DFT results

[r2SCAN] FeCrO3 in R-3, no. 148: E_f = -2.1 eV per atom
[r2SCAN] Nb3Si2 in P4/mbm, no. 127: E_f = -0.7 eV per atom